Simulation summary

compound; symmetry; theory; result
Zr₅Ge₂Si₂; Cmce; r²SCAN; "electrons per atom (filled shells, Si 3p) 3.0; band centre from the Fermi level (filled shells, Si 3p) -3.07 eV"
CuAgZn; Imm2; r²SCAN; states at the Fermi level 0.25 per eV per atom